With optPBE-vdW, we obtain for Nb substituting for Zr in YZr2Zn9 in C2/m (1 in 6) a density of states within about 0.4 eV of the Fermi energy of 0.664 states/eV per atom.
With HSE06, we obtain for the point defect Pb_Mg in tetragonal Mg-W-Rh compound Mg2WRh3 in P4/mmm (site fraction 1/8) a density of states within about 0.4 eV of the Fermi energy of 0.401 states/eV per atom.